Bi$_2$ZrF$_{11}$ (space group Ibam) was studied in r2SCAN, where its atomic volume equals 16 Å^3/atom.

CdTa(BF$_4$)F$_6$ (space group P2$_1$/c) was studied in r2SCAN, where its average Bader charge of Cd equals 1.64 e, its average Bader charge of Ta equals 3.30 e, its average Bader charge of B equals 2.53 e and its average Bader charge of F equals -0.75 e.

Ba$_3$Sn$_2$Bi$_2$ (space group C2/m) was studied in r2SCAN+rVV10, where its absorption cross section per unit volume of a small sphere in water from 400 to 700 nm equals 16 μm²/μm³ and its absorption cross section per unit volume of a small sphere in water from 700 to 1350 nm equals 6.9 μm²/μm³.

Within r2SCAN, Ca$_4$Ni$_3$Ga (space group Pmm2) is found to have an occupation n_3d per Ni atom of 9.1, an occupied Ni 3d band centre relative to E$_F$ of -1.64 eV, an occupation n_4s per Ga atom of 1.6, an occupied Ga 4s band centre relative to E$_F$ of -6.37 eV, an occupation n_4p per Ga atom of 3.1 and an occupied Ga 4p band centre relative to E$_F$ of -2.03 eV.